Computed values

1. CdSnF₆ (space group No. 148), Cd-site In (InCd), 1 of 4 replaced: r²SCAN unit cell dimension c 15.00 Å, average distance from the dopant site to its 6 nearest neighbors 2.143 Å
2. ordered Ga₀.₂₅Al₀.₇₅N (space group No. 156), (11-20) slab, 7.9 Å thick layer: PET-MAD-S 1.6+D3(BJ) (machine-learned potential) surface energy γ 2.59 J/m2
3. InCuGa2O4 (space group P-6m2), neutral O vacancy (next to 3 Ga and 1 In), 32-atom cell, from the pure elements: MACE-MPA-0 (machine-learned potential) defect formation enthalpy ΔH_f 4.29 eV
4. ordered In₀.₅Ga₀.₅P (space group No. 31): PBEsol volume 22.6 Å³ per atom